Computed values

H4SnN2F2 (space group C2/m), sheet, 1 layer; vdW-DF-C09; ionization potential: 6.14 eV
WMo2Si6 (space group No. 21); rSCAN (remark: doubtful: it includes the strain energy of another functional's geometry); energy of formation: -0.36 eV per atom
Mo3TlTe3 (space group No. 176), (0001) surface, thickness t = 6.8 Å; GGA-PBEsol; mean distance to the nearest neighbour: 2.761 Å; distance between the film's outermost nuclei: 4.735 Å; shortest distance between two atoms: 2.443 Å
Mg2SnSiO6 (space group No. 146); GGA-PBE; shear modulus (Hill average): 90.34 GPa; Young's modulus (Hill average): 227.4 GPa; highest zone-centre vibration of the computed cell: 674.6 cm⁻¹; energy of mixing from MgSiO3 and MgSnO3 in the R-3 structure: 35.27 meV/atom; Poisson's ratio (Hill average): 0.259; longitudinal speed of sound in a polycrystal: 7.680 km/s
Ru2Ni (space group P-3m1), Co substituting for Ru, 5.56% Co; GGA-PBEsol; lattice constant a: 2.619 Å; lattice constant c: 6.283 Å; mean distance from the doped site to its 12 nearest neighbours: 2.583 Å; change in volume per atom: -1.027 %
B3 AlAs, neutral As-on-Al antisite, As-rich environment, 32 atoms per supercell; GGA-PBE; defect formation energy: 1.23 eV
MoRu (space group P-6m2), (11-20) surface, 6.8 Å film; PET-OMat-S (machine-learned potential); surface energy: 2.59 J/m²
B2 CoAl (space group No. 221), (110) surface, thickness t = 8.0 Å; GGA-PBE (remark: doubtful: it includes the strain energy of another functional's geometry); surface energy: 2.14 J/m²
In2Al2As3Sb (space group Pmm2); DFT-LDA (remark: doubtful); hole mass (harmonic mean over directions): 0.098 m_e
AlB2-type ThAl2, neutral Al vacancy, Al-rich environment, 36 atoms per supercell; GGA-PBEsol; defect formation energy: 2.03 eV
TiVSi4 (space group Amm2), (010) surface, 6.9 Å film; GGA-PBE; surface energy: 1.80 J/m²
TiTaSi4 (space group No. 22), (110) surface, thickness t = 8.2 Å; GGA-PBE (remark: doubtful: it includes the strain energy of another functional's geometry); surface energy: 2.49 J/m²